Q: What does PBEsol give for the band of the Si-H stretch of SiH2 bonded to two Si (the higher in wavenumber of 2 such; one mode per cell) at the reacting site before the step H* + H* → H2(g) (with both atoms from the first of two neighbouring top atoms that aren't dimerised (SiH-H and GeH-H); each site atom also has an outer H) on H-passivated Si(001)-2×1 (2.4 nm² supercell)?
A: The harmonic wavenumber is 2120 cm⁻¹.

Task: estimate the PBEsol result for the band of the O-H stretch of hydrogen-bonded OH bonded to Si (the higher in wavenumber of 2 such; one mode per cell) at the reacting site before the step O-H* + SiH3(NiPr2) → O-SiH3* + HNiPr2 on amorphous SiO2 surface carrying 4.1 × 10¹⁴ OH/cm² (1.5 nm² supercell) (remark: such values missed their lab check in r2SCAN+rVV10; one small patch, and a learned potential made the glass).
Answer: harmonic wavenumber 3331 cm⁻¹

Task: estimate the PBEsol result for the band of the Hf-O stretch of OH bonded to Hf (one mode per cell) at the reacting site before the step O-H* + WF6 → O-WF5* + HF on hydroxylated m-HfO2(-111) with 2.3 terminal and 2.3 bridging OH groups per nm² (1.3 nm² supercell) (remark: such values missed their lab check in r2SCAN+rVV10; less sure, as it couples to atoms that were held).
Answer: harmonic wavenumber 513 cm⁻¹

Task: estimate the PBEsol at r2SCAN's lattice result for a H interstitial defect adjacent to a N vacancy defect (H_i–Vac_N) in beta-silicon nitride (charge +2, Cs symmetry, local vibrational mode: the only one).
Answer: harmonic wavenumber 1235 cm⁻¹

Task: estimate the HSE06 at r2SCAN's lattice result for a H interstitial defect adjacent to an Al vacancy defect (H_i–Vac_Al) in w-aluminum nitride (charge 0, Cs symmetry, local vibrational mode: the 2nd highest of 3, a bend or wag of H across its bond to N) (remark: the ground state's spin is unsure).
Answer: harmonic wavenumber 1004 cm⁻¹

Q: What does r2SCAN give for a H interstitial defect adjacent to C incorporated on the Al sublattice (H_i–C_Al) in corundum (alumina) (charge +2, C1 symmetry, local vibrational mode: the 2nd highest of 6) (remark: its lab check passed, but had no case like this; may depend on the cell's size and k-points)?
A: The harmonic wavenumber is 1479 cm⁻¹ and the vibrational frequency in the harmonic approximation with the defect's C labelled as ¹³C rather than ¹²C is 1436 cm⁻¹.